Calculated properties

compound	symmetry	case	functional	result
TiTa3Zr2N6	R32	-	DFT-PBEsol	lowest optical phonon at the zone centre (negative if imaginary) 153.6 cm⁻¹; resistivity from phonons at 300 K (in the basal plane) 39.13 μΩ cm; resistivity from phonons at 300 K (along c) 15.03 μΩ cm; electron-phonon coupling constant λ 0.445; electrons' mean free path at 300 K 5.558 nm
CsSrCO3F	P-6m2	-	DFT-PBEsol	lowest optical phonon at the zone centre (negative if imaginary) 88.11 cm⁻¹; mean electronic relative permittivity 2.606; long-wavelength refractive index (mean over directions) 1.614; birefringence (extraordinary less ordinary index) -0.109
lanthanum platinum indium boride (LaPt2In2B)	P4/mmm	-	DFT-r2SCAN	lowest optical phonon at the zone centre (negative if imaginary) -79.31 cm⁻¹
HfTiS2Se2	P3m1	-	rVV10	lowest optical phonon at the zone centre (negative if imaginary) 13.73 cm⁻¹
beta-copper(I) tetraiodomercurate(II)	-	ε = +3% along [001], all other strain components zero	GFN1-xTB (tight binding)	lowest optical phonon at the zone centre (negative if imaginary) 53.74 cm⁻¹
Au2HgSnSSe3	Cm	-	DFT-PBEsol	lowest optical phonon at the zone centre (negative if imaginary) -33.72 cm⁻¹
potassium thallium iodide (KTlI2)	R3m	-	DFT-PBEsol	lowest optical phonon at the zone centre (negative if imaginary) 43.05 cm⁻¹; mean electronic relative permittivity 4.141; long-wavelength refractive index (mean over directions) 2.035; birefringence (extraordinary less ordinary index) -0.019
tungsten telluride (W3Te4)	P6_3/m	uniaxial strain ε = +1.5% along [1-100]	PET-OMat-S (machine-learned potential)	lowest optical phonon at the zone centre (negative if imaginary) 44.72 cm⁻¹
rock-salt PbSe	Fm-3m	-0.5% biaxial strain in the (110) plane	vdW-DF-cx	lowest optical phonon at the zone centre (negative if imaginary) 57.84 cm⁻¹
barium strontium bismuth sulfide (BaSrBi2S5)	Cm	-	DFT-r2SCAN	lowest optical phonon at the zone centre (negative if imaginary) 50.47 cm⁻¹; mean electronic relative permittivity 8.318; long-wavelength refractive index (mean over directions) 2.884
gallium vanadate	F-43m	fixed AlVO4 cell	DFT-PBEsol	lowest optical phonon at the zone centre (negative if imaginary) -142.4 cm⁻¹
MgPbF6	Fm-3m	-	PET-MAD-S 1.6 (machine-learned potential)	lowest optical phonon at the zone centre (negative if imaginary) -73.00 cm⁻¹
Rb2PtF4Cl2	I4/mmm	-	DFT-PBEsol	lowest optical phonon at the zone centre (negative if imaginary) -50.25 cm⁻¹; mean electronic relative permittivity 2.773; long-wavelength refractive index (mean over directions) 1.665; birefringence (extraordinary less ordinary index) 0.176
strontium rhodium germanide (SrRhGe3)	I4mm	at 5 gigapascals	DFT-r2SCAN	lowest optical phonon at the zone centre (negative if imaginary) 111.1 cm⁻¹
Zr3SSe3Te2	P3m1	-	r²SCAN+D3(BJ)	lowest optical phonon at the zone centre (negative if imaginary) 20.57 cm⁻¹
W3Ta8Mo	Immm	at 4 GPa	DFT-PBEsol	lowest optical phonon at the zone centre (negative if imaginary) 105.9 cm⁻¹